periclase (MgO), pair made of Ga replacing Mg and Ti replacing Mg, charge -1, spin 1, about C2v symmetry, nucleus: Mg with 6 O at 2.10 to 2.15 Å, 2.87 Å from the atom with the most spin, mean of 4 alike by DFT-HSE06 => ²⁵Mg nuclear quadrupole coupling constant 3.00 MHz, electric field gradient asymmetry parameter 0.54, N↑ − N↓ in the atom's Voronoi cell 0.015 electrons, atomic d spin population ρ_d (PAW sphere) 0.002 electrons